Simulation summary

According to DD-PBE0 on HSE06 geometries, Y on Al's site next to Y on Al's site in wurtzite AlN (P63mc) (charge -1, spin 1/2, about Cs symmetry, nucleus: Al with 4 N at 1.87 to 1.90 Å, 5.33 Å from the atom with the most spin) has a quadrupole coupling eQVzz/h of ²⁷Al of 2.41 MHz and a net spin on the atom (in its Voronoi cell) of 0.009 electrons.